Calculated properties

formula; case; method; average Zr–Cl bond length [Å]; average Zr–OH₂ bond length [Å]; number of solute–outer water hydrogen bonds with the solute as donor; number of hydrogen bonds accepted from outer-sphere water molecules
aqueous [ZrCl3(H2O)4]⁺; pentagonal bipyramidal, singlet; B3LYP-D4/C-PCM with 12 explicit outer waters; 2.510; 2.215; 8; 2
aqueous [ZrCl4(H2O)2]; octahedral, singlet; B3LYP-D4/C-PCM with 12 explicit outer waters; 2.473; 2.162; 4; 3